First-principles data

LAK on r²SCAN geometries run on amorphous InGaZnO4 quenched at 270 K/ps, Ga atom (bonded to 5 O at 1.87 to 2.03 Å), defect-free, quenched sample 1 (remark: such values missed their lab check; a learned potential made the glass) finished: nuclear quadrupole coupling constant C_Q of ⁷¹Ga = 12.6 MHz
DFT-r2SCAN run on metallic rhodium (space group Fm-3m, No. 225), freestanding 1.33-nm-thick (100)-oriented thin film, 7 atomic layers, 300 K, current along [001] (remark: not checked against measurements) finished: width-normalised ballistic conductance for a chemical potential shift of -0.2 eV = 33.4 G₀/nm, width-normalised ballistic conductance for a chemical potential shift of -0.1 eV = 33.1 G₀/nm, width-normalised ballistic conductance for a chemical potential shift of +0.1 eV = 32.2 G₀/nm, width-normalised ballistic conductance for a chemical potential shift of +0.2 eV = 32.9 G₀/nm
HISS run on an O vacancy near the interface of GeO2 on Ge(001), 5.1 Å into the amorphous GeO2 from interface 2, total charge 0, reaction: Ge-Ge + H2 → Ge-H + H-Ge (remark: one path at one site in one model; may include a change elsewhere in the stack; not checked against measurements) finished: energy of the initial state with respect to the neutral site plus free H2 = 0.04 eV, ETS relative to neutral site + H2(g) = 1.68 eV, final-state energy, EFS, with the bare neutral site and H2 in the gas phase as the energy zero = -1.24 eV
DFT-r2SCAN run on β-silicon nitride (space group P63/m, No. 176), Sb(Si) finished: unpaired-electron count n_unp at a net charge of +1 = 0.0, unpaired-electron count n_unp at a net charge of -1 = 0.0, unpaired-electron count n_unp at a net charge of -2 = 1, unpaired-electron count n_unp at a net charge of -3 = 0.0, Sb site-projected magnetic moment inside the PAW augmentation sphere, defect charge -2 = 0.25 Bohr magnetons
DFT-PBEsol run on HfO2 (polar orthorhombic Pca2₁) doped with Zn on 9.38% of the cation sublattice and charge-balanced by vacancies on 4.69% of O sites, stress-free, one quasi-random Hf29Zn3O61 cell, single domain, axis 1 the long one and 3 along the polarization as counted from fluorite (remark: not checked against measurements) finished: e33 piezoelectric coefficient = -0.93 C/m2, e31 piezoelectric coefficient = -0.34 C/m2, e32 piezoelectric coefficient = -0.95 C/m2, e15 piezoelectric coefficient = 0.16 C/m2, e24 piezoelectric coefficient = 0.78 C/m2
ωB97X-D3(BJ) run on gaseous Mo(NtBu)Me⁻, triplet, anion of: (tert-butylimido)(methyl)molybdenum finished: Hirshfeld partial charge on molybdenum = -0.04 e, sum of Hirshfeld atomic charges over the N-t-Bu ligand = -0.53 e, Hirshfeld fragment charge of the CH3 ligand = -0.42 e, Mo Hirshfeld spin population = 2.06, Hirshfeld spin on the t-butylimido ligand = -0.08, methyl Hirshfeld spin population = 0.02
PBEsol on HSE06 geometries run on α-aluminium oxide (space group R-3c, No. 167), H(i)-C(O) associate, charge 0, spin 1/2, about C1 symmetry, nucleus: Al with 5 O at 1.83 to 2.04 Å and 1 C at 2.08 Å, 2.08 Å from the atom with the most spin finished: aluminum-27 nuclear quadrupole coupling eQV_zz/h = -4.84 MHz, spin-up minus spin-down electron count in the atom's Voronoi cell = 0.051 electrons
r²SCAN (VASP) run on Heusler Pd2ZrAl (remark: not checked against measurements; the lattice has imaginary phonons at 295 K in one or more functionals) finished: ρλ at constant λ = 11.2 ×10⁻¹⁶ Ω m²
scalar-relativistic r²SCAN run on C–Sc pair (neutral atoms, isolated), lowest electronic state found finished: E_HOMO at R = 0.1 Å = -3.29 eV, E_HOMO at R = 0.125 Å = -2.54 eV, E_HOMO at R = 0.15 Å = -3.42 eV, E_HOMO at R = 0.2 Å = -2.12 eV, E_HOMO at R = 0.25 Å = -4.36 eV, E_HOMO at R = 0.3 Å = -4.32 eV
DFT-PBEsol run on diamond-cubic Ge (space group Fd-3m), Sb on Ge's site, charge +1 finished: d(Sb–Ge) for the 4 closest Ge atoms = 2.64 angstrom
RPBE run on (11-24) symmetric tilt boundary about the [1-100] axis in hexagonal close-packed Ru (remark: the same calculation in r2SCAN missed its lab check) finished: EGB = 1.826 J m⁻²
DFT-r2SCAN run on body-centered cubic Mo(100) with one adsorbed Al atom in each surface cell, 159 Å² surface cell (remark: not checked against measurements; the bare face reconstructs in this cell) finished: share of surface-reflected electrons that conserve k∥ = 0.72, interband reflection fraction for electrons = 0.42
detailed balance with unit sticking on optB88-vdW//rev-vdW-DF2 run on C2H6(ads) on NbSi2(10-12) with Si termination (remark: the same calculation in rev-vdW-DF2 missed its lab check on binding energies) finished: log10 of the thermal desorption rate constant k_des in s⁻¹ at 200 °C = 11.2, log10 of the thermal desorption rate constant k_des in s⁻¹ at 300 °C = 11.5, log10 of the thermal desorption rate constant k_des in s⁻¹ at 400 °C = 11.8
B3LYP-D4/C-PCM run on the second intermediate in the aqueous cleavage of the Si-N bond of Si(NH2)F2-NHSiH3 (a cluster model of silicon nitride) by acid hydrolysis with H3O⁺, 3 further explicit waters, etchant at 1 mol/L, associative path; at this point: adduct finished: r(Si–N_leaving) = 1.733 angstrom, length of the new Si-O bond = 1.673 angstrom, entering group–reaction centre–leaving group bond angle = 124 deg
DFT-r2SCAN run on Zn-Zr co-doped wurtzite AlN with 16.7% Zn and 16.7% Zr on the cation sites, (0001) film at +2% biaxial strain, one quasi-random Al32Zn8Zr8N48 cell (remark: not checked against measurements) finished: stiffened longitudinal acoustic velocity along c = 8.13 km/s
LAK + Landauer transport run on interstitial B at the (011) twin boundary of C54-TiSi2, 0.88 solute atoms per nm², with a the shortest axis and c the longest (remark: the same calculation in r2SCAN missed its lab check on pure metals' clean boundaries; may not be converged) finished: RA_doped − RA_clean = 0.168 fΩ m², ASR (area-specific resistance) = 0.982 fΩ m², mean reflection coefficient for electrons = 37.7 %, Landauer–Büttiker conductance per unit area = 0.3836 ×10¹⁵ S/m²